Simulation summary

## La₄RuCu₃ (space group P4/mmm)
DFT (r2SCAN) results
worst-axis resistivity scaling figure of merit ρ0 × λ: 21.1 ×10⁻¹⁶ Ω m²

## V5RhPd4 (space group P4/mmm)
DFT (r2SCAN) results
worst-axis resistivity scaling figure of merit ρ0 × λ: 18.4 ×10⁻¹⁶ Ω m²

## Sc₄Pd₃Ga (space group R3̄m)
DFT (r2SCAN) results
worst-axis resistivity scaling figure of merit ρ0 × λ: 16.8 ×10⁻¹⁶ Ω m²

## CoPd3In2Se6 (space group P-3m1)
DFT (r2SCAN) results
worst-axis resistivity scaling figure of merit ρ0 × λ: 39.2 ×10⁻¹⁶ Ω m²

## La7Co2Sn3 (space group Cmmm)
DFT (r2SCAN) results
worst-axis resistivity scaling figure of merit ρ0 × λ: 166 ×10⁻¹⁶ Ω m²

## Zr₂PdSb (space group P2₁/m)
DFT (r2SCAN) results
worst-axis resistivity scaling figure of merit ρ0 × λ: 31.9 ×10⁻¹⁶ Ω m²

## Sc2ZrGa3 (space group Cmmm)
DFT (r2SCAN) results
worst-axis resistivity scaling figure of merit ρ0 × λ: 21.1 ×10⁻¹⁶ Ω m²

## MgHf₂Pt₃ (space group Imma)
DFT (r2SCAN) results
worst-axis resistivity scaling figure of merit ρ0 × λ: 18.3 ×10⁻¹⁶ Ω m²

## Nb₄SnB₂P (space group P6̄m2)
DFT (r2SCAN) results
worst-axis resistivity scaling figure of merit ρ0 × λ: 22.1 ×10⁻¹⁶ Ω m²

## NbIr (space group P4/mmm)
DFT (r2SCAN) results
worst-axis resistivity scaling figure of merit ρ0 × λ: 6.23 ×10⁻¹⁶ Ω m²

## CaAgAu₂ (space group Pmmn)
DFT (r2SCAN) results
worst-axis resistivity scaling figure of merit ρ0 × λ: 17.0 ×10⁻¹⁶ Ω m²

## Lu₃Pd₂Ga₉ (space group Immm)
DFT (r2SCAN) results
worst-axis resistivity scaling figure of merit ρ0 × λ: 43.2 ×10⁻¹⁶ Ω m²

## Y₆Au₂Se (space group P2₁/c)
DFT (r2SCAN) results
worst-axis resistivity scaling figure of merit ρ0 × λ: 56.8 ×10⁻¹⁶ Ω m²
degree of transport spin polarisation: -33 %

## Hf3Ti2Al (space group Cmmm)
DFT (r2SCAN) results
worst-axis resistivity scaling figure of merit ρ0 × λ: 39.0 ×10⁻¹⁶ Ω m²

## Nb₃In (space group P4/mmm)
DFT (r2SCAN) results
worst-axis resistivity scaling figure of merit ρ0 × λ: 23.2 ×10⁻¹⁶ Ω m²

## HfZr₈ (space group I4/mmm)
DFT (r2SCAN) results
worst-axis resistivity scaling figure of merit ρ0 × λ: 7.89 ×10⁻¹⁶ Ω m²

## La₂TcPt₃Si₄ (space group P4̄m2)
DFT (r2SCAN) results
worst-axis resistivity scaling figure of merit ρ0 × λ: 67.0 ×10⁻¹⁶ Ω m²

## V₄AlGeC₂ (space group P6̄m2)
DFT (r2SCAN) results
worst-axis resistivity scaling figure of merit ρ0 × λ: 49.2 ×10⁻¹⁶ Ω m²

## Y₂PtSi (space group Amm2)
DFT (r2SCAN) results
worst-axis resistivity scaling figure of merit ρ0 × λ: 62.2 ×10⁻¹⁶ Ω m²

## WFePt4 (space group P4/mmm)
DFT (r2SCAN) results
worst-axis resistivity scaling figure of merit ρ0 × λ: 49.9 ×10⁻¹⁶ Ω m²

## SrCa₂Mg₂ (space group P2₁/m)
DFT (r2SCAN) results
worst-axis resistivity scaling figure of merit ρ0 × λ: 20.9 ×10⁻¹⁶ Ω m²
degree of transport spin polarisation: 4 %

## Sc₆AuGa₅ (space group Cmmm)
DFT (r2SCAN) results
worst-axis resistivity scaling figure of merit ρ0 × λ: 28.9 ×10⁻¹⁶ Ω m²

## Y₅Pd₂Ga₄ (space group Pbam)
DFT (r2SCAN) results
worst-axis resistivity scaling figure of merit ρ0 × λ: 50.2 ×10⁻¹⁶ Ω m²

## Ti₃TaIr₂ (space group P4/mmm)
DFT (r2SCAN) results
worst-axis resistivity scaling figure of merit ρ0 × λ: 38.5 ×10⁻¹⁶ Ω m²